When a neutral Si-on-Ge antisite (site 5 of 11) in Sn2Ge11Si3 (Pm) (32-atom cell, from the pure elements) is calculated with MACE-MPA-0 (machine-learned potential), the defect formation enthalpy ΔH$_f$ is 0.1 eV.
We ran HSE12s on a cadmium atom occupying a magnesium lattice site in Pd$_2$Mg$_4$Ca (P4$_2$/mnm, tetragonal) (1 of 16 replaced) and found that its electronic density of states near the Fermi level (within about 0.4 eV) is 0.368 states/eV per atom.